DFT results

compound & system & functional & remark & result \\
\hline
the transition state of the gas-phase reaction MoH2Cp2 + Si(NH2)(OSiH3)3 → MoH2(NH2)Cp + Si(OSiH3)3(cyclo[CHCHCHCHCH]) & singlet path; second reactant: a molecular model of an amino group on oxide; surface modeled: silicon oxynitride & ωB97X-D3(BJ) & another of the model's groups binds in the highest saddle, which may lie too low & imag. freq. (abs. value) 74 cm-1; r_Mo–O (extra reactant–reactant bond) 2.25 Å; Mo-O Mayer bond order (extra bond between the reactants) 0.32; sum of Hirshfeld atomic charges Σq over the fragment from reactant 1 0.17 e \\
transition state of the gas-phase protolysis Ir(hfac)(CO)2 + HCl → IrCl(CO)2 + Hhfac & singlet path; Hhfac: hexafluoroacetylacetone (enol), hfac: hexafluoroacetylacetonate & ωB97X-D3(BJ) & - & imag. freq. (abs. value) 104 cm-1; sum of Hirshfeld atomic charges Σq over the fragment from reactant 1 -0.19 e \\
transition state in the aqueous cleavage of the Hf-O bond of Hf(OH)3-OZr(OH)3 (a cluster model of doped or mixed HfO2) by OH⁻ & 3 further explicit waters, etchant at 1 mol/L, hydrolysis; at this point: Hf-O breaks & B3LYP-D4/C-PCM & - & unsigned wavenumber of the imaginary mode 81 cm-1 \\
transition state of the gas-phase protolysis Co(EtCp)2 + HI → Co(EtCp)I + EtCpH & doublet path, step 2 of 2; EtCpH: 1-ethylcyclopentadiene & ωB97X-D3(BJ) & - & imag. freq. (abs. value) 54 cm-1; sum of Hirshfeld atomic charges Σq over the fragment from reactant 1 0.54 e; excess of spin-up over spin-down electrons on the first reactant's atoms 0.96 \\
saddle point for the gas-phase MoO(CH3O)2Cl2 + CH3OH → MoO(CH3O)3Cl + HCl protonolysis reaction & singlet path & ωB97X-D3(BJ) & - & imag. freq. (abs. value) 423 cm-1; sum of Hirshfeld atomic charges Σq over the fragment from reactant 1 -0.01 e \\
second transition state for Sc–N bond cleavage in Sc(OH)2(H2O)-NHSc(OH)2(H2O) (ScN cluster model) by HCl in aqueous solution & 3 further explicit waters, etchant at 1 mol/L, its parts already together, a path on which the metal first binds the new group; at this point: Sc-N breaks and H transfer & B3LYP-D4/C-PCM & - & unsigned wavenumber of the imaginary mode 459 cm-1 \\
transition state of the gas-phase ligand exchange TiCpCl3 + AlH3 → TiHCl3 + AlH2Cp & singlet path, step 1 of 2 & ωB97X-D3(BJ) & - & imag. freq. (abs. value) 190 cm-1; sum of Hirshfeld atomic charges Σq over the fragment from reactant 1 0.05 e \\
TS for the homogeneous vapor-phase exchange of ligands that converts BBr3 and SiH2I2 into BBr2I and SiH2BrI & singlet path & ωB97X-D3(BJ) & - & imag. freq. (abs. value) 104 cm-1; sum of Hirshfeld atomic charges Σq over the fragment from reactant 1 -0.14 e \\
transition state of the gas-phase protolysis RhCp(CO)2 + HBr → RhBr(CO)2 + CpH & singlet path & ωB97X-D3(BJ) & - & imag. freq. (abs. value) 1154 cm-1; sum of Hirshfeld atomic charges Σq over the fragment from reactant 1 0.42 e \\
the transition state of the gas-phase protolysis Pt(CH3)2(cod) + PH3 → Pt(CH3)(PH2)(cod) + CH4 & singlet path, step 2 of 2; cod: 1,5-cyclooctadiene & ωB97X-D3(BJ) & - & imag. freq. (abs. value) 884 cm-1; r_Pt–H (extra reactant–reactant bond) 1.60 Å; Pt-H Mayer bond order (extra bond between the reactants) 0.58; sum of Hirshfeld atomic charges Σq over the fragment from reactant 1 0.23 e \\
TS for the homogeneous vapor-phase exchange of ligands that converts RuOF4 and SiCl4 into RuOClF3 and SiCl3F & singlet path & ωB97X-D3(BJ) & - & imag. freq. (abs. value) 134 cm-1; sum of Hirshfeld atomic charges Σq over the fragment from reactant 1 -0.09 e \\
saddle point for the gas-phase HfI4 + HBr → HfBrI3 + HI protonolysis reaction & singlet path & ωB97X-D3(BJ) & - & imag. freq. (abs. value) 401 cm-1; r_I–Br (extra reactant–reactant bond) 3.42 Å; I-Br Mayer bond order (extra bond between the reactants) 0.12; sum of Hirshfeld atomic charges Σq over the fragment from reactant 1 -0.01 e \\
the transition state of the gas-phase protolysis GeClF3 + HF → GeF4 + HCl & singlet path & ωB97X-D3(BJ) & - & imag. freq. (abs. value) 587 cm-1; sum of Hirshfeld atomic charges Σq over the fragment from reactant 1 -0.05 e \\
TS for the homogeneous vapor-phase exchange of ligands that converts AlF3 and SiH(CH3)3 into AlHF2 and SiF(CH3)3 & singlet path & ωB97X-D3(BJ) & - & imag. freq. (abs. value) 222 cm-1; r_Al–Si (extra reactant–reactant bond) 2.79 Å; Al-Si Mayer bond order (extra bond between the reactants) 0.18; sum of Hirshfeld atomic charges Σq over the fragment from reactant 1 -0.18 e \\
saddle point for the gas-phase SiH2ClOCH3 + CH3OH → SiH2(OCH3)2 + HCl protonolysis reaction & singlet path & ωB97X-D3(BJ) & - & imag. freq. (abs. value) 94 cm-1; sum of Hirshfeld atomic charges Σq over the fragment from reactant 1 -0.26 e \\
second transition state in the aqueous cleavage of the Hf-O bond of Hf(OH)3-OZr(OH)3 (a cluster model of doped or mixed HfO2) by HF with H3O⁺ & 3 further explicit waters, etchant at 1 mol/L, its parts already together, a path on which the metal first binds the new group; at this point: 2 H transfers & B3LYP-D4/C-PCM & - & unsigned wavenumber of the imaginary mode 688 cm-1 \\
gas-phase silylation TS for SiF4 + SiH2Cl2 → SiHCl2SiF3 + HF & singlet path & ωB97X-D3(BJ) & - & imag. freq. (abs. value) 1127 cm-1; r_Si–H (extra reactant–reactant bond) 1.75 Å; Si-H Mayer bond order (extra bond between the reactants) 0.22; sum of Hirshfeld atomic charges Σq over the fragment from reactant 1 -0.15 e \\
the transition state of the gas-phase abstraction Al(CH3)3 + NH2 → Al(CH2)(CH3)2 + NH3 & doublet path & ωB97X-D3(BJ) & - & imag. freq. (abs. value) 1431 cm-1; r_Al–N (extra reactant–reactant bond) 1.93 Å; Al-N Mayer bond order (extra bond between the reactants) 0.71; sum of Hirshfeld atomic charges Σq over the fragment from reactant 1 0.07 e; excess of spin-up over spin-down electrons on the first reactant's atoms 0.91 \\
transition state of the gas-phase ligand exchange Ti(CH3)2CpCl + Al(CH3)3 → Ti(CH3)3Cp + Al(CH3)2Cl & singlet path & ωB97X-D3(BJ) & - & imag. freq. (abs. value) 68 cm-1; sum of Hirshfeld atomic charges Σq over the fragment from reactant 1 0.23 e \\
transition state of the gas-phase silylation Ir(EtCp)(CO)2 + SiH4 → Ir(SiH3)(CO)2 + EtCpH & singlet path, step 2 of 2; EtCpH: 1-ethylcyclopentadiene & ωB97X-D3(BJ) & - & imag. freq. (abs. value) 775 cm-1; r_Ir–H (extra reactant–reactant bond) 1.69 Å; Ir-H Mayer bond order (extra bond between the reactants) 0.51; r_C–Si (extra reactant–reactant bond) 2.91 Å; C-Si Mayer bond order (extra bond between the reactants) 0.12; sum of Hirshfeld atomic charges Σq over the fragment from reactant 1 0.08 e \\
transition state of the gas-phase ligand exchange SiH(CH3)2(N(CH3)2) + AlH3 → SiH2(CH3)(N(CH3)2) + AlH2(CH3) & singlet path & ωB97X-D3(BJ) & - & imag. freq. (abs. value) 194 cm-1; r_Si–Al (extra reactant–reactant bond) 2.62 Å; Si-Al Mayer bond order (extra bond between the reactants) 0.27; sum of Hirshfeld atomic charges Σq over the fragment from reactant 1 0.09 e \\
transition state of the gas-phase ligand exchange Pt(acac)2 + SiCl4 → Pt(acac)Cl + SiCl3OC(CH3)(CHC(CH3)(O)) & singlet path, step 1 of 2; acac: acetylacetonate & ωB97X-D3(BJ) & - & imag. freq. (abs. value) 148 cm-1; sum of Hirshfeld atomic charges Σq over the fragment from reactant 1 0.28 e \\
transition state of the gas-phase oxidative addition Ru(CH3)Cp(CO) + H2O → RuH(CH3)Cp(OH)(CO) & singlet path & ωB97X-D3(BJ) & - & imag. freq. (abs. value) 978 cm-1; sum of Hirshfeld atomic charges Σq over the fragment from reactant 1 0.20 e \\
the transition state of the gas-phase reaction Mo(cyclo[CH2CHCHCHCHCHCH])(CO)2 + Si(OH)(CH3)(OSiH3)2 → MoH(cyclo[CH2CHCHCHCHCHCH])(OSi(CH3)(OSiH3)2)(CO)2 & singlet path; second reactant: a molecular model of a silanol beside a methyl; surface modeled: a low-k organosilicate & ωB97X-D3(BJ) & - & imag. freq. (abs. value) 1153 cm-1; sum of Hirshfeld atomic charges Σq over the fragment from reactant 1 0.28 e \\